| crystal | symmetry | system | theory | remark | result |
|---|---|---|---|---|---|
| Pt$_{18}$Te$_{17}$ | Cm, #8 | (001) slab, slab: large | BEEF-vdW, on RPBE's structures | - | H adsorption energy (BEEF-vdW) 0.00 eV; ΔE_OOH* (BEEF-vdW) 3.60 eV; BEEF-vdW adsorption energy difference E$_{ads}$(H) − E$_{ads}$(OOH) -3.59 eV |
| NiIrGe$_2$ | Pmn2$_1$, #31 | (101) slab, slab: large | BEEF-vdW, on RPBE's structures | - | H adsorption energy (BEEF-vdW) -0.18 eV; S adsorption energy (BEEF-vdW) -1.14 eV; BEEF-vdW adsorption energy difference (H minus S) 0.96 eV |
| Cu3Au-type Mn$_3$Ge | - | (111) slab | BEEF-vdW, on RPBE's structures | relaxed again into space group P4mm | H adsorption energy (BEEF-vdW) -0.68 eV; N adsorption energy (BEEF-vdW) -0.98 eV; BEEF-vdW adsorption energy difference (H minus N) 0.30 eV |
| TiNbIr$_3$ | I4mm, #107 | (001) slab, slab: large | BEEF-vdW, on RPBE's structures | - | H adsorption energy (BEEF-vdW) -0.12 eV |